Simulation summary

Within DFT-PBEsol, HgZnTe2 in R3m is found to have a lattice parameter a of 4.448 Å and a unit-cell parameter c of 21.85 Å.
Within r2SCAN+rVV10, a neutral Pd-on-Au antisite in PdAu in R-3m (32-atom cell) (remark: doubtful) is found to have a density of electronic states g(E) within roughly 0.4 eV on either side of the Fermi level of 0.653 states/eV per atom.
A (0 0 1)-oriented surface of CoPd in C2/m, no. 12 (17.5-Å-thick slab) was studied in DFT-PBEsol, where its surface energy per unit area equals 2.14 J/m².
Within PET-OMat-S (machine-learned potential), Ta₂NbC₃ in C2/m, no. 12 is found to have an average volume per atom of 11.3 A^3/atom.
Within DFT-PBEsol, the V_N⁰ defect (next to 4 In and 2 Sc) in ScIn₃N₄ in Pm3̄m, no. 221 (periodic cell with 32 atoms) is found to have a theoretical energy of the lowest unoccupied state relative to the highest occupied state of 0.000 eV.
The V_Ge⁰ defect in GeSi₃ in R3̄m, no. 166 (silicon-rich, 32 atoms/cell) was studied in PET-OMat-S (machine-learned potential), where its defect formation enthalpy ΔH_f equals 2.92 eV.
In2O3 in Pbcn was studied in DFT-PBE (remark: doubtful), where its hole effective mass (harmonic mean over directions) equals 2.232 mₑ.
A (101̄0)-oriented surface of KAlMo₂O₈ in P3̄m1, no. 164 (9.7-Å-thick slab) was studied in DFT-PBEsol, where its theoretical band gap equals 0.59 eV.